Computed values

At the r2SCAN+D3(BJ) level, orthorhombic CBrN in Pmmn, orthorhombic (-0.8% biaxial strain in the (010) plane) shows a calculated band gap of 5.4 eV.

At the HSE06 level, trigonal Ta4MoSi3C8 in P3m1, trigonal shows a calculated band gap of 0.0 eV.

At the HSE06 level, monoclinic MnBPb in P21/m, monoclinic (spins parallel) shows a calculated band gap of 0.0 eV.

According to TPSS, trigonal InBP2 in P3m1, trigonal has a calculated band gap of 0.0 eV.

At the r²SCAN level, Ta3Ir4Al in P4/mmm shows a calculated band gap of 0.0 eV.

At the HSE06 level, orthorhombic Ba2AlP2 in Cmc21, orthorhombic (on the lattice of Ba2InP2) shows a calculated band gap of 0.0 eV.

According to GW (G0W0@r2SCAN), monoclinic PdSiSe3 in C2/m, monoclinic (+1% uniaxial strain along [100]) has a calculated band gap of 2.0 eV.

According to HSE06, orthorhombic Ag3NbSeTe3 in Ima2, orthorhombic (Cm order with 42% unlike pairs) has a calculated band gap of 1.8 eV.

According to SCAN, monoclinic Cs3PSeS2 in Cm, monoclinic (Cm order with 33% unlike pairs) has a calculated band gap of 2.5 eV.

According to TASK, monoclinic PbS3 in P21/m, monoclinic has a calculated band gap of 0.6 eV.

According to HSE06, cubic Fe2MnPt in Fm-3m, cubic has a calculated band gap of 0.0 eV.

According to HSE06, C15 Au2Pb (-1.5% biaxial strain in the (001) plane, other dimensions held) has a calculated band gap of 0.0 eV. Experiment gives unstrained Au2Pb (Fd-3m) a band gap of 0 eV (a metal, no gap).

At the HSE06+D3(BJ) level, triclinic C17H22B10 in P-1, triclinic (remark: doubtful: the cell isn't fully relaxed) shows a calculated band gap of 2.7 eV.

According to optB88-vdW, tetragonal AgCu2BiF8 in I-4, tetragonal (-1.2% uniaxial strain along [110]) has a calculated band gap of 0.0 eV.

At the HSEsol level, rhombohedral BiNi2GaO6 in R3, rhombohedral (-2.4% biaxial strain in the (11-20) plane) (remark: doubtful: the cell isn't fully relaxed) shows a calculated band gap of 1.1 eV.

At the r²SCAN level, Mg2HgMnTe4 in P3m1 (remark: not the ground state) shows a calculated band gap of 0.9 eV.

According to HSE06, Mg2Hg3S4Se in Imm2 has a calculated band gap of 1.5 eV.

At the GGA-PBEsol level, rhombohedral Pb2AuO2I in R-3m, rhombohedral shows a calculated band gap of 1.6 eV.

According to r²SCAN, tetragonal MgCd2WN4 in I-42m, tetragonal (on the lattice of MgZn2WN4) has a calculated band gap of 2.4 eV.

At the HSE06 level, tetragonal Ca5Au4Pb in P4/mmm, tetragonal shows a calculated band gap of 0.0 eV.

At the r²SCAN level, tetragonal Hf5Pt3 in P4/mmm, tetragonal shows a calculated band gap of 0.0 eV.

According to rSCAN, AgGaSe2 in P42/m (on the lattice of AuGaSe2) has a calculated band gap of 2.5 eV. Experimentally, unstrained AgGaSe2 (I-42d) has a band gap of 1.8 eV.

According to HSE06, orthorhombic CaAu2SiSe4 in I222, orthorhombic has a calculated band gap of 2.3 eV.

According to BEEF-vdW, TiB in Pnma (+1.5% uniaxial strain along [100]) has a calculated band gap of 0.0 eV. In experiments on unstrained TiB (Pnma), the band gap is 0 eV (a metal, no gap).

At the GGA-PBEsol level, SrMg2Cd2 in I4/mmm shows a calculated band gap of 0.0 eV.

At the DD-r2SCANH level, monoclinic Ba2LaNbO6 in C2/m, monoclinic shows a calculated band gap of 5.3 eV.

At the r²SCAN level, NbSTe in Imma shows a calculated band gap of 0.0 eV.

According to r²SCAN, rhombohedral Pb2SnMgTe4 in R-3m, rhombohedral has a calculated band gap of 0.6 eV.

According to GLLB-SC, monoclinic Sn2BiScSe2S3 in Cm, monoclinic (+3.6% biaxial strain in the (001) plane) has a calculated band gap of 1.3 eV.

According to HSE06, cubic Cr6NiPt in Pm-3, cubic has a calculated band gap of 0.0 eV.

At the PBEsol+SOC level, V2Se3Te in P-6m2 shows a calculated band gap of 0.0 eV.

According to r2SCANh, CsSnBiBr6 in P-31m has a calculated band gap of 0.6 eV.